Calculated properties

According to GGA-PBEsol, Ir self-diffusion along the coincidence interface of Ir(111) with N-terminated wurtzite AlN(000-1) (coincidence-site match of 4:3 surface cells, θ = 30°, AlN strain 1%, 1%) (remark: the same calculation in r2SCAN missed its lab check; an idealized interface) has a formation energy of the Ir vacancy of 1.90 eV and a formation energy of the Ir self-interstitial of 0.32 eV.
According to r²SCAN, the Cu(111)/bcc Ta(110) CSL heterointerface containing Cl (substituting on the most open Cu site, one solute atom per 0.78 nm², matched at 14:10 surface cells, rotated by 10.2°, Ta strained by 3.1% and -2.7%) (remark: not checked against measurements; an idealized interface, with no sites tried inside the Ta) has a segregation energy from a substitutional site in bulk Cu (negative if bound) of -1.01 eV.
According to r2SCAN+rVV10, polar orthorhombic (Pca21) ZrO2 with Sc on 6.25% of the cation sites and V on 6.25% of the cation sites (stress-free, one quasi-random Zr28Sc2V2O64 cell) has a mean Bader charge of Sc of 2.14 e, a mean Bader charge of Zr of 2.69 e, a mean Bader charge of V of 2.36 e and a mean Bader charge of O of -1.32 e.
According to transition-state theory on PBE0-D3(BJ), the gas-phase reaction InCp + HF → InF + CpH (remark: not checked against measurements; the saddle lies below the separated products; the barrier from the reactants' complex may be much higher) has a log10 of the rate per molecule in s⁻¹ under 100 Pa of the co-reactant (200 °C) of 1.8, a log10 of the rate per molecule in s⁻¹ under 100 Pa of the co-reactant (300 °C) of 2.1 and a log10 of the rate per molecule in s⁻¹ under 100 Pa of the co-reactant (400 °C) of 2.3.
At the HSE level, one added water molecule (whole or as two hydroxyls) in amorphous In-Zn oxide (In:Zn = 1:3) (Fermi level at the conduction band minimum, against water vapour) (remark: a learned potential made the glass; not checked against measurements, and a related check on crystals missed; without dispersion; the sites that gave a value needn't be typical) shows a standard deviation over sites beside voids of the formation energy (charge 0, as a whole molecule) of 0.34 eV.
According to r²SCAN, Mn_Ga in α-gallium(III) oxide in R-3c has a local moment on the Mn atom (charge +2, in its PAW sphere) of 2.50 μB, a local moment on the Mn atom (charge +1, in its PAW sphere) of 2.84 μB, a local moment on the Mn atom (charge 0, in its PAW sphere) of 3.70 μB and a local moment on the Mn atom (charge -1, in its PAW sphere) of 4.49 μB.
According to optB88-vdW//r2SCAN+rVV10, the reaction Ru(dmbd)(CO)3 → Ru(dmbd)(CO)2* + CO* (Ru(dmbd)(CO)3 = tricarbonyl(2,3-dimethylbutadiene)ruthenium) on W(110) (clean surface) (cell footprint 1.13 nm²) (remark: r2SCAN+rVV10 missed its lab check on barriers) has an activation barrier (from the adsorbed state) of 0.41 eV and a transition-state energy (relative to the separated reactants) of -4.33 eV.
At the GGA-PBEsol level, wurtzite Al0.67Sc0.33N co-doped with Ca (2.08% of cation sites) and Si (2.08% of cation sites) (σ = 0, monodomain, single SQS configuration, Al30Sc16SiCaN48) (remark: not checked against measurements) shows a piezoelectric constant e33 of 2.65 C/m², a piezoelectric constant e31 of -0.72 C/m², a piezoelectric constant e15 of -0.27 C/m² and a piezoelectric constant e31,f of a clamped film of -2.59 C/m².
According to r²SCAN, wurtzite GaN with Ca on 16.7% of the cation sites and Ta on 8.33% of the cation sites (stress-free, one quasi-random Ga36Ca8Ta4N48 cell, lowest unconstrained path found for polarization reversal in 48 formula units) (remark: not checked against measurements) has a switching barrier of 79.3 meV per formula unit.
At the HSE06 on r2SCAN geometries level, an In atom (bonded to 5 O; to 6 O without the defect; 2.31 Å from the defect) at an O vacancy (charge 0; the missing O was bonded to 3 In and 1 Zn; nearest metals Zn at 1.9 Å, In at 2.0 Å, In at 2.1 Å, In at 2.3 Å and In at 3.7 Å) in amorphous phase of In-Ga-Zn-O with 4:1:1 cation stoichiometry (remark: such values missed their lab check, which had only other elements; a learned potential made the glass; it may ionize in a larger cell) shows a quadrupole coupling C_Q of ¹¹⁵In of -200 MHz.
At the r2SCAN+rVV10 level, the etch step F2(g) → F (on 1 Hf) + F (on 2 Hf) (F2 breaking its F-F bond) on clean m-HfO2(-111) (simulation cell with a 1.31 nm² cross-section parallel to the surface) (remark: not checked against measurements; other bonds change too) shows a reaction energy (from the separated reactants to the product) of -3.54 eV.
According to rev-vdW-DF2, Mn(MeCp)(CO)3 adsorbed on bare Cu(111) (non-dissociative adsorption, θ = 1.14 nm⁻²) (remark: the same calculation in r2SCAN+rVV10 missed its lab check) has an adsorption energy (negative if bound) of -0.54 eV.
At the r²SCAN level, interstitial N in a Mo(110)/m-HfO2(010)/Mo(110) stack (at interface 1, 1.4 Å away from the last atomic plane of the electrode, 9.4×10¹³ cm⁻²) (remark: one site in one model; not checked against measurements) shows a formation energy at the electrode's Fermi level (against N2 molecules) of -2.83 eV.
According to PBE0-D3(BJ)//ωB97X-D3(BJ), the gas-phase dissociative ionization e⁻ + VMe2 → VMe + CH3⁺ + 2 e⁻ (remark: not checked against measurements) has a thermochemical threshold energy at 0 K of 12.34 eV.
According to rev-vdW-DF2, the surface reaction COH_ads → CO_ads + H_ads on single-crystal Ru(0001) (remark: this method missed its lab check) has an activation barrier from the adsorbed reactant of 1.00 eV.
According to transition-state theory on RPBE//r2SCAN+rVV10, the etch step (*N)2(*NH)SiH + HF(g) → (*N)2SiHF···*NH2 (HF adding across the Si-N back bond (to *NH)) on β-Si3N4(0001) with a mixed termination of 6.0 NH2 nm⁻² and 6.0 NH nm⁻² (computational cell spanning 1.50 nm² in the surface plane) (remark: r2SCAN+rVV10 missed its lab check on barriers; a higher saddle may lie on the way) has a log10 of the rate of crossing the barrier in s⁻¹ (from the gas at 1 Torr, per free site, 250 °C) of -5.6, a log10 of the rate of crossing the barrier in s⁻¹ (from the gas at 1 Torr, per free site, 600 °C) of -2.4, a log10 of the rate constant of crossing the barrier in s⁻¹ (from the adsorbed state, 25 °C) of -9.4, a log10 of the rate constant of crossing the barrier in s⁻¹ (from the adsorbed state, 250 °C) of 0.0 and a log10 of the rate constant of crossing the barrier in s⁻¹ (from the adsorbed state, 600 °C) of 4.9.